crystal; case; functional; remark; net spin magnetic moment per cell [Bohr magnetons]; largest local spin magnetic moment μ_spin [Bohr magnetons]
2H epsilon-GaSe; Li_Se (site 1 of 2), 1 in every 16 substituted; DSH; doubtful; 0.500; 0.047